| Formula | Space group | System | Functional | Remark | Average volume per atom [Å³ per atom] |
|---|---|---|---|---|---|
| HfW<sub>2</sub>TiO<sub>8</sub> | Pm, monoclinic | uniaxially strained by -1% along [010] | PET-OMat-S (machine-learned potential) | doubtful: it relaxed to a cell whose proportions differ from the given one's by over 8% | 12.0 |
| Si<sub>5</sub>Ge<sub>7</sub> | C2, monoclinic | - | r2SCAN | - | 19.7 |